First-principles data

- m-HfO₂, indium–niobium complex (In_Hf–Nb_Hf), charge -1, spin 1/2, about C1 symmetry, nucleus: Hf with 7 O at 2.05 to 2.25 Å, 3.3 Å from the atom with the most spin: HSE06 hybrid DFT (remark: hardly checked against measurements for such a metal; the isotropic part lacks core polarization) principal ¹⁷⁷Hf hyperfine value (smallest in size) 8.96 MHz, principal ¹⁷⁷Hf hyperfine value (middle in size) 9.25 MHz, principal ¹⁷⁷Hf hyperfine value (largest in size) 9.86 MHz